Simulation summary

Calculations on rhombohedral Ni5O8(0001) surface in R-3m with r²SCAN+U yield a valence band maximum below the vacuum level of 5.1 eV.
Calculations on the (0001) surface of LiScSe2 in R-3m with r²SCAN+rVV10 yield a valence band maximum below the vacuum level of 4.1 eV.